Calculated properties

formula  symmetry  case  method  remark  result
the reaction SiCl2CH3* → SiClCH3* + Cl* on Si-terminated CoSi2(111)  -  -  RPBE//rev-vdW-DF2  -  forward barrier E_a,fwd, referenced to the adsorbed reactant 0.24 eV
the gas-phase reaction SiCl3(CH2CH2CH3) + HOSiH2OSiH2OH → SiCl2(CH2CH2CH3)(OSiH2OSiH2OH) + HCl  -  path: proton relay through the neighboring OH; second reactant: a molecular model of a pair of neighbouring silanols; surface modeled: silica  transition-state theory with Eckart tunneling on ωB97M-V//ωB97X-D3(BJ)  not checked against measurements; the direct proton transfer may be lower; part of the path wasn't followed, so the barrier may be higher  log10 of the per-collision reaction probability at 100 °C in the high-pressure limit -16.6; log10 of the per-collision reaction probability at 200 °C in the high-pressure limit -14.9; log10 of the per-collision reaction probability at 300 °C in the high-pressure limit -13.7; log10 of the per-collision reaction probability at 400 °C in the high-pressure limit -12.8
polar dissociation of an isolated TeHF molecule to TeF⁺ and H⁻ by electron impact  -  -  CCSD(T)//ωB97X-D3(BJ)  not checked against measurements  thermochemical threshold at 0 K 11.03 eV
InGaZnO4 with an amorphous structure  -  In atom (bonded to 4 O; to 5 O without the defect; 2.33 Å from the defect) at an O vacancy (charge +2; the missing O was bonded to 2 In and 1 Ga; nearest metals In at 2.3 Å, In at 2.5 Å, Ga at 3.0 Å, In at 3.2 Å and Ga at 3.4 Å)  HSE06 on r2SCAN geometries  such values missed their lab check, which had only other elements; a learned potential made the glass  ¹¹⁵In nuclear quadrupole coupling constant (C_Q) 148 MHz
C11b WSi2(110)/C11b WSi2(110) contact with 7 atomic layers of N-terminated B1 TiN(111) inserted at the interface  -  layers given from bottom to top, coincidence supercell of 3:7:3 surface cells, strain ≤ 1%, close-packed directions rotated by 19° then 19° from one crystal to the next  PBEsol + Landauer transport  the same calculation in r2SCAN missed its lab check on sharp joins of pure metals; an idealized interface; sensitive to the cell, as the crystal has few channels  specific resistance 10.4 fΩ m²; mean electron reflectance 59.1 %; G/A (Landauer) 0.05677 ×10¹⁵ S/m²
α-cristobalite SiO2(101) with 2.4 OSiMe3 and 2.4 OH per nm²  -  surface Si atom (bonded to O and 2 C, and to O of the adsorbate; 1.2 Å below the adsorbate-free surface's top heavy atom) beside reacted tBuCOOH (turned into C6H13O2 (with CH3 from the slab, on Si)), coverage 0.61 per nm²  PBEsol ΔSCF on r2SCAN+rVV10 geometries  its lab check passed, but had no case like this; one of several forms of this termination; other products may be lower  Si 2p3/2 core-level binding energy (CLBE, from the surface's pre-adsorption vacuum level, aligned to one measured peak) 106.40 eV; Si 2p3/2 relative binding energy (substrate line set to zero) -1.18 eV
monoclinic ZrO2  P21/c  Os_Zr defect, total magnetic moment 3 μB for q = +1 and 2 μB for q = 0  r²SCAN  the host also self-traps holes; such energies were too low in their lab check  vertical optical emission energy, defect to valence band, charge 0 before capture 1.45 eV; vertical photoionisation energy for hole release from charge state +1 2.95 eV
Ru  P63/mmc  jump of one solute Co atom into a neighboring Ru vacancy, 2.64 Å jump with fractional vector 0.33, 0.67, 0.5  r²SCAN  not checked against measurements  saddle-point energy relative to the initial state 1.40 eV